Computed values

compound & space group & system & method & remark & result \\
\hline
Nb8CN7 & C2/m & - & LDA & - & density of states within about 0.4 eV of the Fermi energy 0.282 states/eV per atom \\
tetragonal ordered Zr0.75Hf0.25O2 & P-4m2 & -2% (001) biaxial strain & GGA-PBE & - & electron effective mass m* 0.90 m0 \\
monoclinic Pt2AuAg & C2/m & - & GGA-PBEsol & - & minimum first-shell distance around Au 2.784 Å; distance from gold to the furthest atom in its first coordination sphere 2.849 Å \\
TiSiTe2 & Pmm2 & - & LDA & - & average volume per atom 24.0 Å^3/atom \\
InAl2GaO6 & R3 & - & GGA-PBE & without LO-TO splitting & ω_max(Γ) 671 cm⁻¹ \\
tetragonal CeLaTa2Te2 & P4mm & - & SevenNet-l3i5 (machine-learned potential) & - & elastic stiffness c44 1.90 GPa \\
trigonal YGaN2 & P3m1 & - & GGA-PBE & doubtful & ε_∞ (isotropic average) 7.263 \\
rhombohedral Li2Cd2NP & R3m & - & GGA-PBE & - & density of states within about 0.2 eV of the Fermi energy 0.053 states/eV per atom \\
orthorhombic GeSi2O6 & C222 & ε_[001] = +2%, uniaxial & GGA-PBE & - & energy difference ΔE with respect to the unstrained lattice 1.426 meV per atom; σ (uniaxial, tension positive) 1.583 GPa \\
monoclinic TiPtSe4 & P2/m & - & PBE+D3(BJ) & - & average volume per atom 20.7 Å^3/atom \\
trigonal Na2CuCl3 & P-3m1 & - & PET-OMat-S (machine-learned potential) & - & softest optical mode frequency at q = 0 (negative if unstable) -34.00 cm⁻¹ \\
GeSi9 & Imm2 & - & GGA-PBEsol & - & average volume per atom 20.3 Å^3/atom \\
rock salt SiC & Fm-3m & +3.6% uniaxial deformation along [111], cell otherwise fixed & GFN1-xTB (tight binding) & - & energy difference ΔE with respect to the unstrained lattice 19.87 meV per atom; σ (uniaxial, tension positive) 18.67 GPa \\
tetragonal HfGeSi2O8 & I-4m2 & - & GGA-PBEsol & - & harmonic average of the effective mass of holes over crystal directions 1.958 m0 \\
Mg3ZnS4 & Cmmm & - & SevenNet-0 (machine-learned potential) & - & enthalpy of formation -1.18 eV per atom \\
rhombohedral YGaS3 & R3c & at a pressure of 0.5 GPa & PET-OMAD-S (machine-learned potential) & - & elastic stiffness c44 23.65 GPa; ν_H 0.342; v_L (polycrystal) 5.274 km s⁻¹; transverse wave speed c_T in a polycrystalline solid 2.582 km s⁻¹; Debye temperature Θ_D from the average sound velocity 300.4 K \\